Simulation summary

gaseous CS2⁺, doublet, cation of: carbon disulfide / ωB97X-D3(BJ) / Hirshfeld charge on the C atom: 0.07 e / Hirshfeld charge on each S atom: 0.47 e / Hirshfeld spin population on the C atom: -0.11 / Hirshfeld spin population on each S atom: 0.55
substrate-free film of 6 cation layers cut parallel to (0001) from a wurtzite-type GaN crystal (P63mc), 2×2 surface unit cell (35 Å²) with 3 each of NH2⁻ and H⁺ adsorbed on the positive and negative sides, respectively / r2SCAN+rVV10 (remark: not checked against measurements) / mean cation Bader charge in cation layer 1 (counted from the polarization's positive face): 1.62 e / mean cation Bader charge in cation layer 2 (counted from the polarization's positive face): 1.62 e / mean cation Bader charge in cation layer 3 (counted from the polarization's positive face): 1.62 e / mean cation Bader charge in cation layer 4 (counted from the polarization's positive face): 1.62 e / mean cation Bader charge in cation layer 5 (counted from the polarization's positive face): 1.62 e / mean cation Bader charge in cation layer 6 (counted from the polarization's positive face): 1.63 e
surface-chlorinated monoclinic HfO2(-111) (Cl coverage: 9.2 atoms/nm²), reaction Hf* + 4 Cl* + 3 HCOOH(g) → Hf vacancy + HfCl(HCOO)3(g) + 3 HCl(g) at a top Hf atom (originally bonded to 4 O and 3 Cl), periodic surface cell, 1.31 nm² in area / ωB97M-V//r2SCAN+rVV10 (remark: r2SCAN+rVV10 missed its lab check on which materials etch; includes the strain of a crowded layer; may include a rearrangement of the surface) / overall reaction energy per atom removed: 1.54 eV
Si(100)-(2×1) with two H atoms per dimer, one at each end, surface Si atom (bonded to H and 3 Si; level with the surface's top heavy atom; one of 8 alike) / HSE06 ΔSCF on r2SCAN+rVV10 geometries / core-level Si 2p3/2 binding energy (from the vacuum level, calibrated to one measured line): 104.18 eV / core-level Si 2p3/2 binding-energy shift (relative to the substrate's own line): 0.27 eV
N on O's site in amorphous In-Ga-Zn oxide (In:Ga:Zn = 2:2:1) / HSE06 (relaxed in HSE06) (remark: a learned potential made the glass; not checked against measurements, and a related check on crystals missed) / standard deviation over sites of the transition level (+1/-1): 0.19 eV / standard deviation over sites of the transition level (+1/0): 0.36 eV / standard deviation over sites of the transition level (0/-1): 0.33 eV / standard deviation over sites of the transition level above valence band (+1/-1): 0.22 eV / standard deviation over sites of the transition level above valence band (+1/0): 0.37 eV / standard deviation over sites of the transition level above valence band (0/-1): 0.37 eV
rutile TiO2 with 1 Si for Ti in 8 formula units, (110) film at 0% biaxial strain, space group C2/m, the ideal rutile cell's axes a ≤ b / DFT (PBEsol) (remark: not checked against measurements; for one orientation of the dopants) / lattice constant a: 4.551 Å / lattice constant b: 4.551 Å / lattice constant c: 2.913 Å / volume per formula unit: 30.16 Å³ / largest deviation of a cell angle from 90°: 0.3 degrees
B-Nb2O5, point defect Cl_i / DD-RSH-CAM (remark: a lower state may be missing; this method missed its lab check) / transition level above valence band (+1/-1): 3.34 eV / transition level below conduction band (+1/-1): 1.63 eV
an adlayer of atomic B on Ru(10-11), 0.93 nm² cell / optB88-vdW//rev-vdW-DF2 / mean formation energy per adsorbate (1.1 per nm², against BH3(g) and H2(g)): -2.01 eV / mean formation energy per adsorbate (4.3 per nm², against BH3(g) and H2(g)): -1.82 eV / mean formation energy per adsorbate (7.6 per nm², against BH3(g) and H2(g)): -1.60 eV / mean formation energy per adsorbate (11.9 per nm², against BH3(g) and H2(g)): -1.40 eV / mean formation energy per adsorbate (15.1 per nm², against BH3(g) and H2(g)): -1.31 eV / mean formation energy per adsorbate (17.3 per nm², against BH3(g) and H2(g)): -1.29 eV
a-GaZnO (Ga:Zn = 1:5), O atom (bonded to 1 Ga and 2 Zn; 3.83 Å from the defect) at interstitial H (charge -1; as a hydroxyl; nearest metals Zn at 2.4 Å, Zn at 2.4 Å, Zn at 2.4 Å, Ga at 2.9 Å and Zn at 2.9 Å) / r2SCAN meta-GGA (remark: not checked against measurements; a learned potential made the glass; metals trap two of the electrons, and in HSE06 such forms are almost never as stable as charge +1; without the cell's charged background, about 0.2 eV higher per unit of positive charge; with the core hole its sign may differ) / initial-state O 1s binding-energy shift (relative to its element's mean in the defect-free film): -0.39 eV / initial-state O 1s binding-energy shift (relative to the same atom without the defect): -0.18 eV
amorphous MoO3 with 4.1 OH per nm² (a model of molybdenum's native oxide), tetrakis(dimethylamido)hafnium adsorbed on a full inhibitor layer of acetic acid (bound by AcOH + OH* → C2H3O2* + H2O; 4.1 per nm²), 1.46 nm² cell / r2SCAN+rVV10 (remark: not checked against measurements; a structure isn't fully relaxed; includes a rearrangement of the surface; one patch of a glass that a learned potential made; the reference layer relaxed to a lower form) / molecular adsorption energy (negative if bound): -1.67 eV
wurtzite AlN (space group P63mc, No. 186), H_i-V_Al complex, charge -1, spin 1/2, about Cs symmetry, nucleus: N with 3 Al at 1.80 to 1.82 Å, 3.36 Å from the atom with the most spin, mean of 2 alike / r2SCAN on HSE06 geometries (remark: the sign means little, as η is near 1) / quadrupole coupling eQVzz/h of ¹⁴N: -0.42 MHz
reaction SiCl* + H* → HCl* + Si* on Co/Si-terminated CoSi(100) precovered with 16.2 Si per nm², slab area 1.17 × 10⁻¹⁴ cm² per cell / harmonic transition-state theory on RPBE//rev-vdW-DF2 (remark: the surface itself rearranges; the layer rearranges into a lower form than its reference; an adsorbed state may be short-lived; the barrier may be far too high, as the path may not begin at the reactant's lowest pose; the layer is metastable) / log10 of the forward rate constant in s⁻¹ (200 °C, per site at unit coverages): -11.4 / log10 of the forward rate constant in s⁻¹ (300 °C, per site at unit coverages): -7.1 / log10 of the forward rate constant in s⁻¹ (400 °C, per site at unit coverages): -4.0
Si dangling bond back-bonded to three O atoms near the Si(001)/SiO2 interface, model 3, 3.6 Å into the amorphous SiO2 from interface 2, total charge 0, reaction: Si• + H2 → Si-H + H / r2SCAN + harmonic transition-state theory (remark: one path at one site in one model; only H's modes are counted; no tunnelling; the same calculation in HSE06 missed its lab check) / kinetic isotope effect on the forward rate, hydrogen over deuterium (at 125 °C): 5.1 / kinetic isotope effect on the forward rate, hydrogen over deuterium (at 400 °C): 3.0 / kinetic isotope effect on the reverse rate, hydrogen over deuterium (at 125 °C): 2.3 / kinetic isotope effect on the reverse rate, hydrogen over deuterium (at 400 °C): 1.8
gas-phase reaction GeMe3(vinyl) → GeHMe3 + C2H2 / transition-state theory on PBE0-D3(BJ) (remark: not checked against measurements) / log10 of the high-pressure rate constant in s⁻¹ (200 °C): -25.0 / log10 of the high-pressure rate constant in s⁻¹ (300 °C): -18.3 / log10 of the high-pressure rate constant in s⁻¹ (400 °C): -13.5
a-InZnO (In:Zn = 1:3), O atom (neighbours Zn at 1.97 Å (which has 4 O), Zn at 2.00 Å (4 O), Zn at 2.02 Å (5 O), In at 2.11 Å (6 O)), defect-free, melt-quenched sample 1 / HSE06 ΔSCF on r2SCAN geometries (remark: not checked against measurements; a learned potential made the glass) / core-level O 1s binding-energy shift (relative to its element's mean in the defect-free film): 0.06 eV
a-InGaZnO (In:Ga:Zn = 2:1:1), O atom (bonded to 3 In and 1 Ga at 1.92 to 2.45 Å), defect-free, melt-quenched sample 3 / r2SCAN with semicore states (remark: such values missed their lab check; a learned potential made the glass) / quadrupole coupling C_Q of ¹⁷O: 1.86 MHz
Li2RhGa (space group F-43m, No. 216) / RPBE (remark: not checked against measurements) / ballistic conductance per area (across the (001) plane): 0.776 ×10¹⁵ S/m² / ballistic conductance per area (across the (110) plane): 0.731 ×10¹⁵ S/m² / ballistic conductance per area (across the (111) plane): 0.734 ×10¹⁵ S/m² / ballistic conductance per area (mean over all planes): 0.750 ×10¹⁵ S/m²
reaction Ti(C6H6)2(g) + 3 Al(CH3)3(g) → Al3Ti(s) + 7/2 C6H6(g) + 9 H2(g) / rev-vdW-DF2 (remark: this method missed its lab check, putting depositions too far uphill) / electronic reaction energy: 2.02 eV / reaction free energy with each gas at 1 bar (200 °C): -2.83 eV / reaction free energy with each gas at 1 bar (300 °C): -3.57 eV / reaction free energy with each gas at 1 bar (400 °C): -4.32 eV
YAl (space group Cmcm), randomly placed Y atoms on Al sites, 6.2 per 100 lattice sites, or 12% of the Al sites / DFT (PBEsol) (remark: even the perfect host changes shape in PBEsol, so it may not keep this structure; a cell changed shape, which a film might not allow) / shortest distance from Al to the nearest Al: 2.58 Å / shortest distance from Al to the nearest Y: 2.87 Å / shortest distance from Y to the nearest Y: 3.07 Å
splitting of chemisorbed SiClI into adsorbed SiI and a chlorine adatom on Si-terminated CoSi2(111) / harmonic transition-state theory on optB88-vdW//rev-vdW-DF2 (remark: the same calculation in rev-vdW-DF2 missed its lab check on barriers) / log10 of the forward rate constant in s⁻¹ (200 °C): 5.8 / log10 of the forward rate constant in s⁻¹ (300 °C): 7.0 / log10 of the forward rate constant in s⁻¹ (400 °C): 7.9 / log10 of the backward rate constant in s⁻¹ (300 °C, per site at unit coverages): 8.6
+2 charged peroxide defect (self-trapped holes) in amorphous indium gallium zinc oxide (In:Ga:Zn = 4:1:1), Fermi level at the conduction band minimum, against the perfect film / HSE06 hybrid DFT (remark: a learned potential made the glass; not checked against measurements, and a related check on crystals missed) / standard deviation over sites at the top of the valence band of the formation energy (charge +2): 0.16 eV
zinc-blende BP / optB88-vdW//rev-vdW-DF2 (remark: not checked against measurements) / energy of formation (from α-boron and black phosphorus): -0.45 eV/atom
(La,Ta)-codoped HfO2 in the non-polar Pbcn phase, with La on 6.25% and Ta on 6.25% of cation sites, unstressed, disorder represented by a single Hf28La2Ta2O64 quasirandom cell / r2SCAN+rVV10 / effective coordination number of La: 6.2 / mean bond length of La: 2.370 Å / effective coordination number of Hf: 5.8 / mean bond length of Hf: 2.083 Å / effective coordination number of Ta: 5.6 / mean bond length of Ta: 1.987 Å
single gas-phase pair of neutral S and Ar atoms, lowest electronic state found, relative to the separated-atom limit / scalar-relativistic ωB97M-V (remark: not checked against measurements) / interaction energy (1.6 Å apart): 5.557 eV / interaction energy (1.8 Å apart): 2.536 eV / interaction energy (2 Å apart): 1.427 eV / interaction energy (2.2 Å apart): 1.092 eV / interaction energy (2.4 Å apart): 0.783 eV / interaction energy (2.6 Å apart): 0.373 eV